La8Rh3Co (R-3m) was studied in DFT (PBEsol), where its DOS within ~0.4 eV of EF equals 0.977 states/eV per atom. Within DFT (r2SCAN), the (010) Sc₃Mn₂PdGe₃ surface (Amm2, No. 38) (22.5 Å thick film) (remark: not the ground state; doubtful) is found to have a vacuum work function of 3.38 eV. A (112̄0) thin film of CuCoS₂ (thickness ≈ 12 Å, indices referred to the ordered cell, Zn substituted for the outermost Co) was studied in DFT (r2SCAN), where its vacuum work function equals 5.55 eV. SnGe₂Se₂Te (P3m1, No. 156) was studied in DFT (PBEsol), where its C13 equals 30.23 GPa, its C33 equals 55.54 GPa, its C44 equals 34.44 GPa and its Voigt-Reuss-Hill Poisson ratio ν_VRH equals 0.242. Within N12, the (100) Cu₄Al surface (I4/m, No. 87) (8.6 Å thick film) is found to have a DOS within ~0.2 eV of EF of 0.261 states/eV per atom. Within PBEsol+D3(BJ), BaCu2O2 (I41/amd) is found to have a calculated electronic band gap of 1.43 eV. Within r2SCAN+rVV10, the (010) surface of Sc2In2GaN5 (Immm) (6.8 Å film) is found to have an E_vac − E_CBM of 3.30 eV. Within DFT (PBEsol), Zr₃Pd₂NiAl₃ (P6̄2m, No. 189) is found to have a DOS within ~0.4 eV of EF of 0.549 states/eV per atom. A N atom occupying an O lattice site (site 2 of 4) in CaTiGe₂O₇ (C2, No. 5) (1-in-21 replacement) was studied in DFT (PBEsol), where its substitution energy equals 4.72 eV. Within TM, a neutral S vacancy (site 2 of 4) in TaTi₂SnS₈ (C2/m, No. 12) (24-atom supercell, referenced to the pure elements) (remark: doubtful: it includes the strain energy of another functional's geometry) is found to have a ΔEf of 2.87 eV. NbSe2 (Cmcm) was studied in r2SCAN+D3(BJ), where its a equals 3.455 Å, its lattice constant b equals 5.992 Å, its lattice constant c equals 12.89 Å, its crystal density equals 6.246 g/cc, its average nearest-neighbor distance equals 2.597 Å and its average bond length from Nb to its 6 closest atoms equals 2.597 Å. Experimentally, NbSe2 (P63/mmc) has a density of 6.3 g/cm³. Ge substituting for Al in MoAl (Fd-3m) (1 in 16) was studied in DFT (r2SCAN), where its a equals 6.198 Å, its average distance from the impurity site to the 8 nearest atoms equals 2.695 Å and its per-atom volume change ΔV/V0 equals -0.047 %. the (100) Y₅SbBi₄ surface (Immm, No. 71) (8.8 Å thick film) was studied in DFT-LDA (remark: doubtful: it includes the strain energy of another functional's geometry), where its E_surf equals 1.15 J m-2. Ca₃RhIn₃Ge₂ (P6̄2m, No. 189) was studied in hybrid DFT (HSE06), where its calculated electronic band gap equals 0.00 eV. Within hybrid DFT (HSE06), Li substituting for Ge (site 1 of 2) in Ge3N4 (P31c) (1 in 12) is found to have a calculated largest eigenvalue gap in the neighborhood of the Fermi level of 1.626 eV, a calculated energy of the lowest unoccupied state relative to the highest occupied state of 1.025 eV, a net magnetic moment of the simulation cell (spin only) of 3 Bohr magnetons and a highest spin magnetic moment among all atomic sites of 0.720 Bohr magnetons. Within MN15-L, Li substituting for Ni in CuAl2-type Ta2Ni (I4/mcm) (25% Li) is found to have a DOS within ~0.4 eV of EF of 0.945 states/eV per atom. CaIn2O4 (Cmcm) was studied in DFT (r2SCAN), where its a equals 3.202 Å, its lattice constant b equals 10.57 Å and its lattice constant c equals 10.46 Å. Within r2SCAN+SOC, Ca substituting for Nb in NbIr (P4/mmm) (1 in 16) is found to have a DOS within ~0.4 eV of EF of 0.826 states/eV per atom. EuCa2SnPb3 (C2/c) was studied in MACE-MPA-0 (machine-learned potential), where its Γ-point frequency of the computational cell's topmost phonon branch equals 157.9 1/cm and its enthalpy of mixing ΔH_mix from the Immm end members EuCa₂Sn₄ and EuCa₂Pb₄ equals 1.157 meV atom⁻¹. Li substituting for Ag (5-fold site) in Ag2HPO4 (P3112) (1 in 6) was studied in HISS, where its calculated largest eigenvalue gap in the neighborhood of the Fermi level equals 3.894 eV and its calculated energy of the lowest unoccupied state relative to the highest occupied state equals 3.894 eV. Within hybrid DFT (HSE06), a Pt atom occupying a Ru lattice site in RuIr₂Co (I4̄m2, No. 119) (Pt doping level: 20%) is found to have a DOS within ~0.4 eV of EF of 0.794 states/eV per atom. A neutral Sb vacancy (4-fold site) in Sr₂Ni₄SnSb₃ (P4̄m2, No. 115) (30-atom supercell, referenced to the pure elements) was studied in vdW-DF-cx (remark: doubtful: it includes the strain energy of another functional's geometry), where its ΔEf equals 2.30 eV. Within vdW-DF-C09, the (100) MgBiS₂Br surface (C2/m, No. 12) (12.6 Å thick film) is found to have an ionization potential (IP) of 5.28 eV. Te substituting for S (next to 4 Bi) in CsCuBi2S4 (P21/m) (1 in 16) was studied in DD-RSH-CAM+SOC (remark: doubtful: the cells may differ in a second way, such as a distortion that only some of them made, so their differences needn't come from the stated change), where its calculated largest eigenvalue gap in the neighborhood of the Fermi level equals 0.695 eV and its calculated energy of the lowest unoccupied state relative to the highest occupied state equals 0.695 eV.